Calculated properties

MgSnSb2 (I-42d), (110) surface by r2SCAN+rVV10 → ionization energy 5.1 eV
Sr<sub>2</sub>LaBiO<sub>6</sub> (No. 14), (11-3) facet by r2SCAN+rVV10 → ionization energy 5.0 eV
Mg<sub>2</sub>InAsN<sub>4</sub> (No. 31), (010) facet by r²SCAN → ionization energy 4.8 eV
β-K2SO4-type rubidium molybdate, (001) facet by r²SCAN → ionization energy 5.9 eV
Y6WO12 (R-3), (0001) surface by r²SCAN → ionization energy 6.2 eV
yttrium fluorosulfide (No. 63), (010) facet by r²SCAN → ionization energy 5.9 eV
ZnGaAsS (No. 31), (010) facet by r²SCAN → ionization energy 5.1 eV
Mg3HgS4 (I-42m), (102) surface by r2SCAN+rVV10 → ionization energy 6.5 eV
strontium germanate (No. 221), (211) facet by r²SCAN → ionization energy 6.6 eV
GdSeI (No. 59), (001) facet by r²SCAN → ionization energy 6.7 eV
hafnium tungstate (No. 13), (010) facet by r²SCAN → ionization energy 9.2 eV
Li<sub>8</sub>Nb<sub>2</sub>O<sub>9</sub> (No. 2), (111) facet by r²SCAN → ionization energy 5.4 eV
LiCu<sub>8</sub>Al<sub>27</sub>As<sub>18</sub>Se<sub>18</sub> (No. 115), (001) facet by r²SCAN → ionization energy 5.2 eV
CuGa<sub>2</sub>AsS<sub>2</sub> (No. 119), (001) facet by r²SCAN → ionization energy 5.0 eV
AsTeSe (C2/m), (10-2) surface by r2SCAN+rVV10 → ionization energy 4.8 eV
ZnMoO4 (P-1), (01-1) surface by r²SCAN → ionization energy 7.5 eV
BaSrTi2O6 (I4mm), (100) surface by r²SCAN → ionization energy 6.3 eV
LiBeAs (No. 129), (001) facet by r2SCAN+rVV10 → ionization energy 3.3 eV
AgPtPS<sub>2</sub> (No. 36), (010) facet by r²SCAN → ionization energy 4.2 eV
Y<sub>3</sub>BiS<sub>6</sub> (No. 11), (10-1) facet by r²SCAN → ionization energy 5.7 eV
(1 0 0) Li2BaGeTe4 surface (I-42m, #121) by r²SCAN → ionization energy 5.7 eV
farringtonite magnesium phosphate (No. 14), (011) facet by r²SCAN → ionization energy 7.2 eV
MgZr(BO<sub>3</sub>)<sub>2</sub> (No. 148), (01-12) facet by r²SCAN → ionization energy 8.0 eV
Cs<sub>2</sub>TaNiS<sub>4</sub> (No. 15), (001) facet by r2SCAN+rVV10 → ionization energy 3.5 eV